Simulation summary

Compound & Space group & System & Functional & Remark & Electron effective mass m* [m_e] \\
\hline
CH$_7$N$_7$O$_4$ & Pc, monoclinic & ε$_{biax}$ = -0.75% in the (001) plane & r2SCAN+D3(BJ) & doubtful & 6.35 \\
C$_8$H$_6$N$_2$O$_2$Se$_4$ & P-1, triclinic & - & EV93 & doubtful & 0.69 \\
SnGeSi$_2$O$_8$ & Pm, monoclinic & with the lattice vectors of TiGeSi$_2$O$_8$ & LAK & - & 0.41 \\
MgCu$_2$SiTe$_3$S & Pc, monoclinic & - & DFT (PBEsol) & - & 0.15 \\